In2MoB2 (space group Imm2)
functional: PBEsol
energy of formation: 0.39 eV/atom

CoPt2CrO4 (space group P-1), biaxially strained by +2.4% in the (010) plane, cell otherwise fixed
functional: PET-OMat-S (machine-learned potential)
energy relative to the unstrained cell: 19.97 meV/atom
mean in-plane stress, positive in tension: 11.24 GPa